Computed values

formula, system, functional, remark, result
tetragonal AlGaAs2(100) [zincblende (110)] on top of perovskite YScO3(001), -, r²SCAN+rVV10 with HSE06 band edges, -, valence offset (film less substrate) 2.86 eV; conduction offset (film less substrate) -1.69 eV
cubic ZnS(110) on top of monoclinic Y2MoO6(100), -, r²SCAN+rVV10 with HSE06 band edges, -, valence offset (film less substrate) 1.01 eV; conduction offset (film less substrate) 1.08 eV
tetragonal ZrO2(001) covered by trigonal Ag2F(10-10), -, r²SCAN+rVV10, -, shortest distance across 2.16 Å; interface dipole -0.92 eV
"crystalline Mo3TiN4/Al2O3 stack, interfacial oxygen 7 nm⁻²", -, r2SCAN, a learned potential made the glass, work function of the parted electrode 5.934 eV
WC/AlGaAs2(001) interface, -, r²SCAN with HSE06 band edges, this method failed a lab check: a barrier's change between two contacts on one III–V crystal; this method failed a lab check: a barrier's change between two nitrides or other such compounds on Si or Ge, electron barrier 0.89 eV; hole barrier 0.85 eV
tetragonal BaSrTi2O6(100) [perovskite (110)] on top of cubic Rb2S(110), -, r²SCAN+rVV10 with HSE06 band edges, -, valence offset (film less substrate) -1.13 eV; conduction offset (film less substrate) -0.79 eV
Fm-3m BaO(100) on I41/amd BaCu2O2(001), -, r²SCAN+rVV10, -, work of separation 1.61 J/m²; shortest distance across 1.88 Å; interface dipole -0.91 eV
hexagonal WN(10-10) on a tetragonal GeO2(100) substrate, -, r²SCAN+rVV10 with HSE06 band edges, this method failed a lab check: a barrier's change between two metals on one substrate, electron barrier 0.03 eV; hole barrier 3.72 eV
tetragonal Th2N2Te(101) on top of hexagonal InN(10-10), -, r²SCAN+rVV10 with HSE06 band edges, -, valence offset (film less substrate) 1.24 eV; conduction offset (film less substrate) 2.60 eV
SnS monolayer on a NbS2 electrode, -, r²SCAN+rVV10, -, unrelaxed work of separation 0.483 J/m²; spacing 2.848 Å; work function of the contact 6.278 eV; change of vacuum level on adding the sheet -1.292 eV
Ag3Sn on 6H-SiC(0001), -, r2SCAN, -, interface energy 1.68 J/m²
"B impurity on a mixed (Ge,Si) site at the interface between Ti5Si3(0001) and Si0.5Ge0.5(111)", 1.88×10¹⁴ per cm², r2SCAN, another sort of site lies lower; an idealized interface; this method failed its lab check, shift of the electron barrier (doped less clean) -0.04 eV
amorphous Si0.8Al0.2O1.63N0.18 on Si, -, r2SCAN, a learned potential made the glass; this method failed its lab check, insulator density 2.386 g/cm³; insulator's optical permittivity 2.345
rock-salt MgO(100) covered by cubic RuSi(100), -, r²SCAN+rVV10, -, work of separation 0.87 J/m²; shortest distance across 1.87 Å; interface dipole 1.91 eV
tetragonal AgGaS2(101) covered by tetragonal AgAlSe2(101), -, r²SCAN+rVV10, -, work of separation 1.26 J/m²; shortest distance across 2.26 Å; interface dipole 0.24 eV
monolayer MoTe2 on Bi(01-12), -, r²SCAN+rVV10, -, unrelaxed work of separation 0.356 J/m²; work function of the contact 4.155 eV; change of vacuum level on adding the sheet 0.038 eV